The band of the O-H stretch of hydrogen-bonded OH bonded to Si (one mode per cell) at the reacting site after the step O-H* + O-SiMe2(NMe2)* → (O)2SiMe2* + HNMe2 (earlier: SiMe2(NMe2)2 binds at O-H and loses NMe2 as HNMe2) on SiO2 (amorphous, surface OH: 4.1 nm⁻²) (1.5 nm² surface cell) was studied in DFT-PBEsol (remark: one small patch, and a learned potential made the glass; the product may have lower forms), where its average length of the bonds undergoing the stretching vibration equals 0.992 Å.